Computed values

Task: estimate the DFT-r2SCAN result for CuGaGe2P4 [I-42m, no. 121].
Answer: theoretical density 4.32 g/cm^3, energy relative to the most stable decomposition products 15 meV/atom and energy of cohesion 3.74 eV/atom

Q: What does DFT-r2SCAN give for Mg2Pt [Fm-3m]?
A: The theoretical density is 6.70 g/cm^3, the energy of cohesion is 3.69 eV/atom and the DOS at EF is 0.277 per eV per atom.

Task: estimate the r2SCAN+rVV10 result for KSnBr3 [R-3].
Answer: theoretical density 3.48 g/cm^3, energy relative to the most stable decomposition products 43 meV/atom and energy of cohesion 3.03 eV/atom

Q: What does DFT-r2SCAN give for SrPtPb intermetallic [Pnma, no. 62]?
A: The theoretical density is 10.51 g/cm^3, the energy relative to the most stable decomposition products is -28 meV/atom and the DOS at EF is 0.42 per eV per atom.

Task: estimate the r2SCAN+rVV10 result for BaPoO3 [R-3c, no. 167].
Answer: theoretical density 7.80 g/cm^3, energy relative to the most stable decomposition products -42 meV/atom and energy of cohesion 4.67 eV/atom

Q: What does DFT-r2SCAN give for α-mercurous molybdate?
A: The theoretical density is 8.09 g/cm^3 and the energy of cohesion is 3.94 eV/atom.

Task: estimate the r2SCAN+rVV10 result for LiSi2P3 [Cc, no. 9].
Answer: theoretical density 2.31 g/cm^3 and energy of cohesion 4.01 eV/atom

Task: estimate the DFT-r2SCAN result for ScRuP [P-62m].
Answer: theoretical density 6.58 g/cm^3, energy relative to the most stable decomposition products -163 meV/atom, energy of cohesion 5.86 eV/atom and DOS at EF 0.30 per eV per atom

Q: What does DFT-r2SCAN give for NbO2F (niobium dioxyfluoride) [P-6m2, no. 187]?
A: The theoretical density is 3.66 g/cm^3 and the energy of cohesion is 6.29 eV/atom.
In experiments on NbO2F (cubic, Pm-3m), the density is 4 g/cm³ (298 K).

Q: What does DFT-r2SCAN give for LiBi intermetallic [P4/mmm, no. 123]?
A: The theoretical density is 7.50 g/cm^3, the energy relative to the most stable decomposition products is 17 meV/atom, the energy of cohesion is 2.33 eV/atom and the DOS at EF is 0.31 per eV per atom.
In the lab, it shows a density of 7.43 g/cm³ (tetragonal, X-ray).

Task: estimate the r2SCAN+rVV10 result for palladinite (palladium oxide).
Answer: theoretical density 8.22 g/cm^3, energy relative to the most stable decomposition products -124 meV/atom and energy of cohesion 4.26 eV/atom
Experiment gives PdO (P42/mmc) a density of 8.3 g/cm³ (tetragonal, 298 K) and a cohesive energy of 741 kJ/mol (heats of formation).

Task: estimate the DFT-r2SCAN result for CaMgCu3Zn intermetallic [P-6m2, no. 187].
Answer: theoretical density 5.30 g/cm^3, energy relative to the most stable decomposition products 68 meV/atom, energy of cohesion 2.93 eV/atom and DOS at EF 0.37 per eV per atom

Task: estimate the DFT (LDA) result for CsCd2 intermetallic [Pmmn, no. 59].
Answer: theoretical density 5.65 g/cm^3 and DOS at EF 0.43 per eV per atom

Task: estimate the DFT-r2SCAN result for Ba2Pt intermetallic [Pnma, no. 62] (spin polarisation off).
Answer: theoretical density 6.34 g/cm^3, energy of cohesion 3.94 eV/atom and DOS at EF 0.525 per eV per atom

Task: estimate the DFT-PBE result for LiMg2Sn2 intermetallic [I4/mmm, no. 139].
Answer: theoretical density 4.18 g/cm^3, energy relative to the most stable decomposition products 75 meV/atom, energy of cohesion 2.36 eV/atom and DOS at EF 0.34 per eV per atom

Task: estimate the DFT-r2SCAN result for K3PS3 [R3m, no. 160].
Answer: theoretical density 2.11 g/cm^3, energy relative to the most stable decomposition products 47 meV/atom and energy of cohesion 3.22 eV/atom

Task: estimate the DFT-r2SCAN result for ScCl2 [Pm] (no spin).
Answer: theoretical density 2.76 g/cm^3 and DOS at EF 0.912 per eV per atom

Q: What does DFT-r2SCAN give for Hg2Ta2O7 (mercury tantalum oxide) [Imma, no. 74]?
A: The theoretical density is 10.08 g/cm^3, the energy relative to the most stable decomposition products is 37 meV/atom and the energy of cohesion is 5.45 eV/atom.

Q: What does r2SCAN+rVV10 give for LiIn2PS2 [P-4m2, no. 115]?
A: The theoretical density is 3.92 g/cm^3, the energy relative to the most stable decomposition products is 11 meV/atom and the energy of cohesion is 3.62 eV/atom.

Task: estimate the DFT-r2SCAN result for Na2C2 (sodium carbide) [I4_1/acd, no. 142].
Answer: theoretical density 1.64 g/cm^3, energy relative to the most stable decomposition products 115 meV/atom and energy of cohesion 4.23 eV/atom
As measured, it has a density of 1.575 g/cm³ (tetragonal).

Task: estimate the DFT-r2SCAN result for Na3BaSrN (sodium barium strontium nitride) [P-3m1, no. 164].
Answer: theoretical density 2.39 g/cm^3, energy relative to the most stable decomposition products 3 meV/atom, energy of cohesion 2.29 eV/atom and DOS at EF 0.38 per eV per atom

Task: estimate the DFT-r2SCAN result for AgBiF4 (silver bismuth fluoride) [R-3m, no. 166].
Answer: theoretical density 6.99 g/cm^3 and energy of cohesion 3.53 eV/atom

Task: estimate the r2SCAN+rVV10 result for Na2O2 (sodium peroxide) [P-6m2, no. 187].
Answer: theoretical density 2.67 g/cm^3, energy relative to the most stable decomposition products 24 meV/atom and energy of cohesion 3.20 eV/atom
Measurements on Na2O2 (P-62m) find a density of 2.61 g/cm³.

Task: estimate the DFT-r2SCAN result for δ′-LiAl3 [Pm-3m].
Answer: theoretical density 2.28 g/cm^3, energy relative to the most stable decomposition products 13 meV/atom, energy of cohesion 3.17 eV/atom and DOS at EF 0.30 per eV per atom

Q: What does r2SCAN+D4 give for TaI2BrF6 [P1, no. 1]?
A: The theoretical density is 4.48 g/cm^3 and the energy relative to the most stable decomposition products is 16 meV/atom.

Task: estimate the DFT-r2SCAN result for Li2SnGeS4 [I-42m, no. 121].
Answer: theoretical density 3.39 g/cm^3, energy relative to the most stable decomposition products 37 meV/atom and energy of cohesion 3.62 eV/atom

Task: estimate the DFT-r2SCAN result for RbTl2(IO3)2I [Cm, no. 8].
Answer: theoretical density 5.78 g/cm^3, energy relative to the most stable decomposition products 20 meV/atom and energy of cohesion 2.90 eV/atom

Q: What does DFT-r2SCAN give for ZnGa3Sb3Te [Pmm2, no. 25]?
A: The theoretical density is 5.52 g/cm^3, the energy relative to the most stable decomposition products is 29 meV/atom and the energy of cohesion is 2.78 eV/atom.

Task: estimate the r2SCAN+rVV10 result for Ba3H4I2 [P3m1, no. 156].
Answer: theoretical density 4.89 g/cm^3, energy relative to the most stable decomposition products 16 meV/atom and energy of cohesion 3.29 eV/atom

Task: estimate the DFT-r2SCAN result for HfBi2 intermetallic [I4/mcm, no. 140].
Answer: theoretical density 12.56 g/cm^3, energy relative to the most stable decomposition products -5 meV/atom, energy of cohesion 3.81 eV/atom and DOS at EF 0.26 per eV per atom

Q: What does DFT-r2SCAN give for ThAu2Ge2 (thorium gold germanide) [I4/mmm, no. 139]?
A: The theoretical density is 12.54 g/cm^3, the energy relative to the most stable decomposition products is 72 meV/atom, the energy of cohesion is 4.58 eV/atom and the DOS at EF is 0.31 per eV per atom.

Q: What does r2SCAN+D4 give for Hf3Te2 (hafnium telluride) [I4/mmm, no. 139]?
A: The theoretical density is 10.43 g/cm^3, the energy relative to the most stable decomposition products is -35 meV/atom and the DOS at EF is 0.37 per eV per atom.